First-principles data

[PBEsol] orthorhombic Au4Nb11Ca [Immm, orthorhombic], dopants on nearby sites: electronic density of states near the Fermi level (within about 0.4 eV) = 1.038 states/eV per atom, pairwise interaction energy ΔE_int (positive = repulsive) = -0.471 eV
[PBEsol+SOC] corundum-type Ti2O3 [R-3c]: electronic density of states near the Fermi level (within about 0.4 eV) = 0.585 states/eV per atom
[v2-sregTM] orthorhombic Fe3O4 [Amm2, orthorhombic], rhenium on the iron site (site 1 of 2), 1 out of 18: electronic density of states near the Fermi level (within about 0.4 eV) = 0.480 states/eV per atom, spin polarization near the Fermi level = -14.80 %, total spin magnetic moment of the cell = 1.377 μ_B, largest on-site spin moment = 3.722 μ_B
[PBEsol] tetragonal SnCu2MgSe4 [P-42m, tetragonal] (remark: doubtful: the average over energy may be far from the value at the Fermi level itself, and can even change the other way): electronic density of states near the Fermi level (within about 0.4 eV) = 0.232 states/eV per atom
[PBEsol] Sc2NO [R-3m]: electronic density of states near the Fermi level (within about 0.4 eV) = 0.251 states/eV per atom
[LDA] trigonal MoNb4CN4 [P3m1, trigonal], neutral niobium-site vacancy (site 4 of 4), calculated in a cell of 40 atoms: electronic density of states near the Fermi level (within about 0.4 eV) = 0.295 states/eV per atom
[HSE06] PtPd3Te8 [P-3m1], In substituting for Pd (site 2 of 2), 1 in 9: electronic density of states near the Fermi level (within about 0.4 eV) = 0.332 states/eV per atom
[LDA] CaBi [P4/mmm]: electronic density of states near the Fermi level (within about 0.4 eV) = 0.399 states/eV per atom
[r2SCAN+SOC] Ta2Mo2S5Se3 [P3m1]: electronic density of states near the Fermi level (within about 0.4 eV) = 0.339 states/eV per atom
[HSE06] tetragonal Ga5Zn3Sr2 [P-4m2, tetragonal], neutral zinc-site vacancy (4-fold site), calculated in a cell of 30 atoms: electronic density of states near the Fermi level (within about 0.4 eV) = 0.292 states/eV per atom
[HSE06+D3(BJ)] trigonal SnHfSe2Te2 [P-3m1, trigonal], neutral tin-on-hafnium antisite defect, calculated in a cell of 24 atoms: electronic density of states near the Fermi level (within about 0.4 eV) = 0.145 states/eV per atom
[PBEsol] tetragonal Sn4Sr3Sb [I4/mcm, tetragonal]: electronic density of states near the Fermi level (within about 0.4 eV) = 0.488 states/eV per atom
[HSE06] triclinic Sc3Te2S2 [P-1, triclinic]: electronic density of states near the Fermi level (within about 0.4 eV) = 0.256 states/eV per atom
[SCAN+rVV10] rhombohedral Mo2NbHf3N6 [R3, rhombohedral], zirconium on the hafnium site (site 3 of 3), 1 out of 12: electronic density of states near the Fermi level (within about 0.4 eV) = 0.266 states/eV per atom
[HSE12s] MnGaGe [P4/nmm], Fe substituting for Mn, 1 in 8: electronic density of states near the Fermi level (within about 0.4 eV) = 0.264 states/eV per atom, spin polarization near the Fermi level = -4.89 %, total spin magnetic moment of the cell = 29.05 μ_B, largest on-site spin moment = 4.101 μ_B
[HSE12s] Nb2Pt9Au [P4/mmm], neutral Au-on-Nb antisite, 24-atom cell: electronic density of states near the Fermi level (within about 0.4 eV) = 0.601 states/eV per atom
[r2SCAN] Pd2Si [P31m], Sb substituting for Pd (4-fold site), 1 in 18: electronic density of states near the Fermi level (within about 0.4 eV) = 0.269 states/eV per atom
[HSE06] tetragonal Al2CuIr2FeTi2 [P-4m2, tetragonal], neutral titanium-site vacancy, calculated in a cell of 32 atoms: electronic density of states near the Fermi level (within about 0.4 eV) = 0.248 states/eV per atom
[r2SCAN] tetragonal Pb3Mg5S4Se2Te2 [I4mm, tetragonal]: electronic density of states near the Fermi level (within about 0.4 eV) = 0.013 states/eV per atom
[rev-vdW-DF2] 1T-ZrTe2 [P-3m1], V substituting for Zr, 1 in 9: electronic density of states near the Fermi level (within about 0.4 eV) = 0.398 states/eV per atom, spin polarization near the Fermi level = 22.15 %, total spin magnetic moment of the cell = 1.575 μ_B, largest on-site spin moment = 1.572 μ_B
[PBEsol] hexagonal Ni6LaGe4 [P-6m2, hexagonal], arsenic on the germanium site (9-fold site), 1 out of 12: electronic density of states near the Fermi level (within about 0.4 eV) = 0.593 states/eV per atom
[HSE06] orthorhombic In3NAsSb [Imm2, orthorhombic]: electronic density of states near the Fermi level (within about 0.4 eV) = 0.117 states/eV per atom
[revTPSS] cubic AlSr3O [Pm-3m, cubic]: electronic density of states near the Fermi level (within about 0.4 eV) = 0.679 states/eV per atom
[PBEsol] hexagonal MoNbSe2Te2 [P-6m2, hexagonal], tantalum on the niobium site, 1 out of 4 (remark: doubtful: the cells may differ in a second way, such as a distortion that only some of them made, so their differences needn't come from the stated change): electronic density of states near the Fermi level (within about 0.4 eV) = 0.568 states/eV per atom
[LDA] La2Ni4GeP3 [P-4m2]: electronic density of states near the Fermi level (within about 0.4 eV) = 0.540 states/eV per atom
[PBEsol] tetragonal Al9CuAgTi [P4mm, tetragonal], gallium on the aluminum site (next to 8 Al, 2 Cu and 2 Ti), 1 out of 36: electronic density of states near the Fermi level (within about 0.4 eV) = 0.403 states/eV per atom
[HSE06] rhombohedral MoZr2Hf2C5 [R3m, rhombohedral], neutral hafnium-site vacancy (site 1 of 2), calculated in a cell of 30 atoms (remark: doubtful: the cells may differ in a second way, such as a distortion that only some of them made, so their differences needn't come from the stated change): electronic density of states near the Fermi level (within about 0.4 eV) = 0.297 states/eV per atom
[HISS] Ca4AuGa3 [Pmm2]: electronic density of states near the Fermi level (within about 0.4 eV) = 0.492 states/eV per atom
[mTASK] orthorhombic NiCoSi [Pnma, orthorhombic], molybdenum on the cobalt site, 1 out of 8: electronic density of states near the Fermi level (within about 0.4 eV) = 0.755 states/eV per atom
[r2SCAN+rVV10+SOC] rhombohedral ZnNi2RhSc4 [R-3m, rhombohedral], indium on the zinc site, 1 out of 4: electronic density of states near the Fermi level (within about 0.4 eV) = 0.617 states/eV per atom
[PBEsol] rhombohedral Al9Rh2Cu4 [R3, rhombohedral]: electronic density of states near the Fermi level (within about 0.4 eV) = 0.230 states/eV per atom, mixing enthalpy with respect to P-3m1 Cu2Al3 and P-3m1 Rh2Al3 = -87.52 meV/atom
[r2SCAN] tetragonal Ag2Pd4La [I4/mmm, tetragonal], indium on the silver site, 1 out of 8: electronic density of states near the Fermi level (within about 0.4 eV) = 0.356 states/eV per atom